Calculated properties

| Compound | Space group | Theory | Remark | Magnetic moment [Bohr magnetons per atom] |
|---|---|---|---|---|
| VPdGe | P-62m, no. 189 | HSE06 hybrid DFT | not the ground state | 0.79 |
| copper(II) stannate | Pnma, no. 62 | DFT-LDA | - | 0.20 |